Calculated properties

## Si0.5Ge0.5(100) with all dimers as OH–Si–Ge–H, alternating in orientation along the row, F atom (bonded to Si of the surface; F-surface Si 1.59 Å) of reacted ClF3 (split into Cl (on Si) and 3 × F (on Si)), surface concentration Γ = 0.82 nm⁻²
HSE06 ΔSCF on r²SCAN+rVV10 geometries results
remark: not checked against measurements; one random arrangement of the alloy; other products may be lower
F 1s core-level shift vs. the mean of the 3 F atoms bonded to Cl in gas-phase ClF3: -2.34 eV

## clean (10-10) surface of GaN, F atom (bonded to B, and to Ga of the surface) of intact adsorbed BF3, surface concentration Γ = 1.01 nm⁻²
PBEsol ΔSCF on r²SCAN+rVV10 geometries results
remark: not checked against measurements; partly dissociated, with a bond stretched by over 18%
F 1s binding energy shift relative to F bonded to B in gas-phase BF3: -4.02 eV

## monoclinic ZrO2(-111) hydroxylated to 4.5 bridged OH groups/nm², F atom (in CF; bonded to C) of reacted CF2 (split into CHFO (with OH from the slab, on Zr) and F (on Zr)), surface concentration Γ = 0.75 nm⁻²
HSE06 ΔSCF on r²SCAN+rVV10 geometries results
remark: not checked against measurements; other products may be lower; less sure, as electrons probably drifted into a level that the hole pulls down
F 1s binding energy shift relative to F bonded to C in gas-phase CF2: -1.89 eV

## bare AlN(10-10), F atom (bonded to 2 Al of the surface) of reacted F2 (split into 2 × F (on Al)), coverage 1.08 per nm²
PBEsol ΔSCF on r²SCAN+rVV10 geometries results
remark: not checked against measurements; other products may be lower
chemical shift ΔE_b of the fluorine 1s binding energy relative to fluorine bonded to fluorine in F2 vapour: -5.22 eV

## F-terminated m-HfO2(-111) (18.3 F nm⁻²), F atom (in a molecule with no bond to the surface; bonded to Cl; F-Cl 1.60 Å) of intact adsorbed ClF3, surface concentration Γ = 0.76 nm⁻²
PBEsol ΔSCF on r²SCAN+rVV10 geometries results
remark: not checked against measurements; the surface is metastable, as it has a lower form; partly dissociated, with a bond stretched by over 18%; a bond of the surface opens; less sure, as electrons probably drifted into a level that the hole pulls down
F 1s core-electron binding energy shift (ΔCEBE) from F attached to Cl by a bond of 1.61 Å in gaseous ClF3: -0.37 eV

## CaF2 [Fm-3m], La on Ca's site next to O on F's site, charge 0, atom: F with 3 Ca at 2.38 to 2.39 Å and 1 La at 2.45 Å, 2.5 Å from the defect
PBEsol ΔSCF on r²SCAN geometries results
remark: such values missed their lab check, which had only other elements
F 1s core-level binding energy shift from the defect-free crystal: 0.25 eV

## zinc-blende ZnS(110) with mixed molecular and dissociated H2S, one per top Zn, one third as SH and H, F atom (in F5W; bonded to W; F-W 1.88 Å) of the adsorbed product of the step S-H* + WF6 → S-WF5* + HF, surface concentration Γ = 0.82 nm⁻²
PBEsol ΔSCF on r²SCAN+rVV10 geometries results
remark: not checked against measurements; the surface is metastable, as it has a lower form; the product may have lower forms; less sure, as electrons probably drifted into a level that the hole pulls down
F 1s binding energy shift relative to F bonded to W in gas-phase WF6: -4.18 eV

## bare (111)-oriented platinum surface, F atom (bonded to Pt of the surface) of the adsorbed product of the step MoF6 → MoF5* + F*, surface concentration Γ = 0.94 nm⁻²
r²SCAN ΔSCF on r²SCAN+rVV10 geometries results
remark: not checked against measurements; the program warned about the relaxation's electronic state; the product may have lower forms
F 1s binding energy shift relative to F bonded to Mo in gas-phase MoF6 (work function of the adsorbate-free surface added): -6.05 eV
F 1s BE shift, initial-state part (adsorbate-free surface WF added, reference: F bonded to Mo in gas-phase MoF6): -2.83 eV
electronic relaxation part of the work-function-corrected fluorine 1s XPS shift vs. F attached to Mo in MoF6 vapour (Φ of the adsorbate-free surface added): -3.22 eV

## α-cristobalite SiO2(101) with 4.9 single silanols per nm², F atom (in F4W; bonded to W; accepting an H bond from O; one of 2 alike) of the adsorbed product of the step O-H* + O-WF5* → (O)2WF4* + HF (earlier: WF6 binds at O-H and loses F as HF), coverage 0.61 per nm²
PBEsol ΔSCF on r²SCAN+rVV10 geometries results
remark: not checked against measurements; the product may have lower forms; less sure, as electrons probably drifted into a level that the hole pulls down
F 1s binding energy shift relative to F bonded to W in gas-phase WF6: -1.52 eV

## corundum (Al2O3), F_O–Y_Al center, charge +1, atom: F with 3 Al at 1.93 to 2.20 Å and 1 Y at 2.39 Å, part of the defect
PBEsol ΔSCF on r²SCAN geometries results
remark: such values missed their lab check, which had only other elements
F 1s binding energy minus that of fluorine substituting for oxygen in charge state +1: -0.24 eV

## clean C54 TiSi2(001) surface, F atom (bonded to Ti of the surface; one of 3 alike) of reacted hexafluorobutadiene (split into C4F3 (on Si and Ti) and 3 × F (on Ti)), surface concentration Γ = 0.64 nm⁻²
RPBE ΔSCF on r²SCAN+rVV10 geometries results
remark: not checked against measurements; the thin slab distorts; the surface is metastable, as it has a lower form; other products may be lower
ΔE_B(F 1s) + Φ(adsorbate-free surface), relative to the average over 6 F bonded to C in gaseous C4F6: -7.06 eV

## bare W(110), F atom (bonded to C, and to W of the surface) of intact adsorbed hexafluoroacetylacetone (enol), coverage 0.88 per nm²
r²SCAN ΔSCF on r²SCAN+rVV10 geometries results
remark: not checked against measurements
core-level F 1s binding-energy shift (relative to F bonded to C in gaseous Hhfac, a mean over 3 such atoms, after adding the adsorbate-free surface's work function): -2.32 eV
initial-state part of the F 1s shift (relative to F bonded to C in gaseous Hhfac, a mean over 3 such atoms, after adding the adsorbate-free surface's work function): 0.36 eV
final-state (screening) part of the F 1s shift (relative to F bonded to C in gaseous Hhfac, a mean over 3 such atoms, after adding the adsorbate-free surface's work function): -2.68 eV

## bare (111)-oriented iridium surface, F atom (in F5W; bonded to W; F-W 1.89 Å) of the adsorbed product of the step WF6 → WF5* + F*, surface concentration Γ = 0.98 nm⁻²
r²SCAN ΔSCF on r²SCAN+rVV10 geometries results
remark: not checked against measurements; the product may have lower forms; a charge-transfer final state, so the main line may lie higher
F 1s binding energy shift relative to F bonded to W in gas-phase WF6 (work function of the adsorbate-free surface added): -4.69 eV
electronic relaxation part of the work-function-corrected fluorine 1s XPS shift vs. F attached to W in WF6 vapour (Φ of the adsorbate-free surface added): -2.70 eV

## hydroxylated (0001) surface of wurtzite ZnO with 5.6 bridging OH groups per nm², F atom (bonded to C; one of 6 alike) of intact adsorbed hexafluoroacetylacetone (enol), surface concentration Γ = 0.92 nm⁻²
HSE06 ΔSCF on r²SCAN+rVV10 geometries results
remark: not checked against measurements; the slab has an unscreened polarization field; a bond of the surface opens
ΔE_B(F 1s) vs. F bonded to C in gas-phase Hhfac, mean of 6 alike atoms: -3.32 eV

## Si(100)-(2×1):F with F–Si–Si–F dimers, F atom (in C4F5; bonded to C; F-C 1.31 Å; one of 4 alike) of reacted hexafluorobutadiene (split into C4F5 (on Si) and F (on Si)), surface concentration Γ = 0.85 nm⁻²
r²SCAN ΔSCF on r²SCAN+rVV10 geometries results
remark: not checked against measurements; other products may be lower
F 1s chemical shift referenced to F bonded to C in gas-phase C4F6 (F–C 1.31 Å): -0.86 eV
initial-state part of the F 1s shift (relative to F bonded to C in gaseous C4F6, F-C 1.31 Å): 0.37 eV
final-state (screening) part of the F 1s shift (relative to F bonded to C in gaseous C4F6, F-C 1.31 Å): -1.23 eV